Q: What does r2SCAN meta-GGA give for Ce2MgNi2 in P4/mbm?
A: The real part of the dielectric function at 633 nm is -0.55 and the imaginary relative permittivity (2nk) at 633 nm is 21.

Task: estimate the r2SCAN meta-GGA result for NiCuZn5 in P4/mmm.
Answer: 450 nm reflectance 57 %, 550 nm reflectance 55 %, 633 nm reflectance 73 % and 650 nm reflectance 76 %

Task: estimate the r²SCAN+rVV10 result for Rb3AgS2 in R-3c.
Answer: CBM effective mass 0.44 m₀

Task: estimate the r²SCAN+U result for BaLaMn2O6 in P4/mmm.
Answer: ρλ along the worst axis 31.6 ×10⁻¹⁶ Ω m² and spin polarization of the current 100 %

Task: estimate the r2SCAN meta-GGA result for LaNbRu in P4/nmm.
Answer: density of states at the Fermi level 1.00 per eV per atom

Task: estimate the r²SCAN+U+rVV10 result for Tl2CrUCl8 in P-1.
Answer: CBM effective mass 25.00 m₀

Task: estimate the HSE06 hybrid DFT result for Sr2PdAs2 in C2/m.
Answer: calculated electronic band gap 0.0 eV

Task: estimate the r2SCAN meta-GGA result for ErSF in P4/nmm.
Answer: average QTAIM atomic volume of Er 13.1 Å^3, average QTAIM atomic volume of S 22.9 Å^3 and average QTAIM atomic volume of F 10.9 Å^3

Q: What does r²SCAN+U give for K3NiPd2O6 in C2/m?
A: The nickel site moment is 1.69 μ_B and the palladium site moment is 0.29 μ_B.

Task: estimate the r²SCAN+rVV10 shifted to the HSE06 gap result for Fr2GdAgCl6 in Fm-3m.
Answer: energy at which direct absorption first reaches 10 per micrometre 7.05 eV, direct optical absorption coefficient α at λ = 589 nm 0.00 per μm and ideal solar cell efficiency for a 0.5 μm thick absorber with direct absorption only 0.0 %

Task: estimate the r2SCAN meta-GGA result for CaBiO2Cl in P21/m.
Answer: electron effective mass along [010] 0.56 m₀, electron effective mass in a direction tilted 14 degrees from the a axis 0.85 m₀ and conduction-band effective mass at 14° from the normal to the (001) plane 4.2 m₀

Task: estimate the r2SCAN meta-GGA result for V6CrAl2 in P-3m1.
Answer: mean Bader effective charge Q_B of V 0.15 e, mean Bader effective charge Q_B of Cr -0.55 e and mean Bader effective charge Q_B of Al -0.19 e